With r2SCAN on HSE06 geometries, we obtain for Cl substituting for C next to B substituting for C (Cl_C–B_C) in 4H-silicon carbide (4H polytype, charge -1, spin 1/2, on the hexagonal site of C and the quasi-cubic site of C, about C1 symmetry, nucleus: C with 4 Si at 1.84 to 1.90 Å, 1.84 Å from the atom with the most spin) (remark: in a test radical the isotropic part was over 25% off the all-electron value) an A_iso(¹³C) of 39.5 MHz and a dipolar ¹³C hyperfine coupling constant T (A∥ = a_iso + 2T) of 2.30 MHz.